Simulation summary

Task: estimate the r2SCAN result for an In atom (bonded to 5 O; to 6 O without the defect; 1.96 Å from the defect) at an O vacancy (charge 0; the missing O was bonded to 3 In and 1 Ga; nearest metals Ga at 1.8 Å, In at 2.0 Å, In at 2.3 Å, In at 2.6 Å and Ga at 3.6 Å) in glassy InGaZnO4 (remark: such values missed their lab check, which had only other elements; a learned potential made the glass; it may ionize in a larger cell).
Answer: quadrupole coupling constant C_Q of ¹¹⁵In 95 MHz and EFG asymmetry parameter η 0.88

Q: What does r2SCAN give for an In atom (bonded to 6 O at 2.05 to 2.25 Å) in a-InGaO (In:Ga = 1:1) (quenched, defect-free, sample ID 1) (remark: such values missed their lab check, which had only other elements; a learned potential made the glass)?
A: The quadrupole coupling constant C_Q of ¹¹⁵In is -251 MHz and the EFG asymmetry parameter η is 0.26.

Q: What does LAK on r2SCAN geometries give for an In atom (bonded to 5 O; 2.74 Å from the defect) at interstitial H (charge -1; as a hydroxyl; nearest metals In at 2.5 Å, Zn at 2.7 Å, In at 2.7 Å, In at 2.8 Å and Zn at 3.1 Å) in amorphous 3:1:1 indium-gallium-zinc oxide (remark: such values missed their lab check, which had only other elements; a learned potential made the glass; it may ionize in a larger cell; metals trap two of the electrons, and in HSE06 such forms are almost never as stable as charge +1)?
A: The quadrupole coupling constant C_Q of ¹¹⁵In is 183 MHz.

Q: What does LAK on r2SCAN geometries give for an In atom (bonded to 5 O and 1 H; to 6 O without the defect; 2.19 Å from the defect) at interstitial H (charge -1; as H on metal; nearest metals In at 1.9 Å, In at 2.2 Å, In at 2.6 Å, In at 3.2 Å and In at 3.3 Å) in amorphous 10:1:1 indium-gallium-zinc oxide (remark: such values missed their lab check, which had only other elements; a learned potential made the glass; usually not the lowest form at this charge)?
A: The quadrupole coupling constant C_Q of ¹¹⁵In is -253 MHz.

Q: What does HSE06 on r2SCAN geometries give for an In atom (bonded to 5 O; 2.52 Å from the defect) at interstitial H (charge -1; as a hydroxyl; nearest metals In at 2.4 Å, In at 2.5 Å, In at 2.6 Å, Ga at 2.9 Å and In at 2.9 Å) in amorphous In-Ga oxide (In:Ga = 3:1) (remark: such values missed their lab check, which had only other elements; a learned potential made the glass; it may ionize in a larger cell; metals trap two of the electrons, and in HSE06 such forms are almost never as stable as charge +1)?
A: The quadrupole coupling constant C_Q of ¹¹⁵In is -119 MHz.

Q: What does r2SCAN give for an In atom (bonded to 6 O; 3.81 Å from the defect) at interstitial H (charge -1; as a hydroxyl; nearest metals In at 2.6 Å, In at 2.6 Å, Ga at 2.7 Å, Zn at 2.8 Å and In at 3.1 Å) in amorphous 3:1:2 indium-gallium-zinc oxide (remark: such values missed their lab check, which had only other elements; a learned potential made the glass; it may ionize in a larger cell; metals trap two of the electrons, and in HSE06 such forms are almost never as stable as charge +1)?
A: The quadrupole coupling constant C_Q of ¹¹⁵In is 270 MHz and the EFG asymmetry parameter η is 0.85.

Task: estimate the r2SCAN result for an In atom (bonded to 5 O; 3.80 Å from the defect) at an O vacancy holding one H (charge +1; as H on metal; the missing O was bonded to 3 In; nearest metals In at 2.1 Å, In at 2.2 Å, In at 2.9 Å, In at 3.5 Å and Zn at 3.6 Å) in a-InZnO (In:Zn = 1:5) (remark: such values missed their lab check, which had only other elements; a learned potential made the glass).
Answer: quadrupole coupling constant C_Q of ¹¹⁵In -206 MHz and EFG asymmetry parameter η 0.33

Task: estimate the LAK on r2SCAN geometries result for an In atom (bonded to 6 O at 2.11 to 2.27 Å) in amorphous In2O3 (defect-free, quenched sample 1) (remark: such values missed their lab check, which had only other elements; a learned potential made the glass).
Answer: quadrupole coupling constant C_Q of ¹¹⁵In -66 MHz

Q: What does r2SCAN give for an In atom (with a share of the trapped electrons; neighbours O at 2.14, 2.27, 2.34 and 2.42 Å; nearest metal Zn at 2.84 Å; 1.57 Å from the defect) at an O vacancy holding one H (charge -1; as H on metal; the missing O was bonded to 2 In and 2 Zn; nearest metals In at 1.6 Å, In at 1.9 Å, In at 2.5 Å, Zn at 2.5 Å and Zn at 2.8 Å) in amorphous 5:1:6 indium-gallium-zinc oxide (remark: such values missed their lab check, which had only other elements; a learned potential made the glass; it may ionize in a larger cell; metals trap two of the electrons, and in HSE06 such forms are almost never as stable as charge +1; includes a lasting rearrangement of the glass)?
A: The quadrupole coupling constant C_Q of ¹¹⁵In is -218 MHz and the EFG asymmetry parameter η is 0.72.

Q: What does LAK on r2SCAN geometries give for an In atom (bonded to 5 O; 2.71 Å from the defect) at interstitial H (charge +1; as a hydroxyl; nearest metals In at 2.5 Å, Zn at 2.5 Å, In at 2.7 Å, In at 2.7 Å and Zn at 2.7 Å) in amorphous 1:1:2 indium-gallium-zinc oxide (remark: such values missed their lab check, which had only other elements; a learned potential made the glass)?
A: The quadrupole coupling constant C_Q of ¹¹⁵In is 188 MHz.

Q: What does HSE06 on r2SCAN geometries give for an In atom (bonded to 5 O; 3.27 Å from the defect) at interstitial H (charge +1; as a hydroxyl; nearest metals Zn at 2.5 Å, In at 2.6 Å, Ga at 2.6 Å, In at 2.7 Å and In at 3.0 Å) in amorphous 4:1:1 indium-gallium-zinc oxide (remark: such values missed their lab check, which had only other elements; a learned potential made the glass)?
A: The quadrupole coupling constant C_Q of ¹¹⁵In is 326 MHz.

Task: estimate the HSE06 on r2SCAN geometries result for an In atom (bonded to 6 O; 2.86 Å from the defect) at interstitial H (charge -1; as a hydroxyl; nearest metals Ga at 2.3 Å, In at 2.6 Å, In at 2.7 Å, Ga at 2.7 Å and In at 2.9 Å) in amorphous 2:2:1 indium-gallium-zinc oxide (remark: such values missed their lab check, which had only other elements; a learned potential made the glass; the structure isn't a minimum in HSE06; metals trap two of the electrons, and in HSE06 such forms are almost never as stable as charge +1; the sign means little, as η is near 1).
Answer: quadrupole coupling constant C_Q of ¹¹⁵In 126 MHz

Q: What does LAK on r2SCAN geometries give for an In atom (with a share of the trapped electrons; neighbours O at 2.10, 2.22, 2.30 and 2.49 Å; nearest metal Ga at 2.65 Å; 3.44 Å from the defect) at interstitial H (charge -1; as a hydroxyl; nearest metals Ga at 2.4 Å, Zn at 2.5 Å, Zn at 2.5 Å, Zn at 2.7 Å and Ga at 2.7 Å) in amorphous 1:3:2 indium-gallium-zinc oxide (remark: such values missed their lab check, which had only other elements; a learned potential made the glass; metals trap two of the electrons, and in HSE06 such forms are almost never as stable as charge +1; includes a lasting rearrangement of the glass; the sign means little, as η is near 1)?
A: The quadrupole coupling constant C_Q of ¹¹⁵In is -479 MHz and the EFG asymmetry parameter η is 0.88.

Task: estimate the LAK on r2SCAN geometries result for an In atom (bonded to 5 O; to 6 O without the defect; 2.42 Å from the defect) at an O vacancy holding one H (charge +1; as H on metal; the missing O was bonded to 1 In and 3 Zn; nearest metals Zn at 2.0 Å, Zn at 2.0 Å, In at 2.4 Å, Zn at 2.4 Å and Zn at 3.2 Å) in a-InZnO (In:Zn = 1:3) (remark: such values missed their lab check, which had only other elements; a learned potential made the glass).
Answer: quadrupole coupling constant C_Q of ¹¹⁵In 306 MHz

Q: What does HSE06 on r2SCAN geometries give for an In atom (bonded to 5 O; to 6 O without the defect; 2.60 Å from the defect) at an O vacancy (charge +2; the missing O was bonded to 3 In and 1 Zn; nearest metals In at 2.3 Å, In at 2.3 Å, Zn at 2.6 Å, In at 2.6 Å and In at 3.7 Å) in amorphous 5:1:3 indium-gallium-zinc oxide (remark: such values missed their lab check, which had only other elements; a learned potential made the glass)?
A: The quadrupole coupling constant C_Q of ¹¹⁵In is 206 MHz.

Task: estimate the LAK on r2SCAN geometries result for an In atom (bonded to 6 O; to 5 O without the defect; 2.99 Å from the defect) at interstitial H (charge -1; as H on metal; nearest metals Ga at 1.8 Å, In at 2.1 Å, Zn at 2.6 Å, Zn at 2.7 Å and In at 3.0 Å) in amorphous 2:1:1 indium-gallium-zinc oxide (remark: such values missed their lab check, which had only other elements; a learned potential made the glass; usually not the lowest form at this charge).
Answer: quadrupole coupling constant C_Q of ¹¹⁵In 240 MHz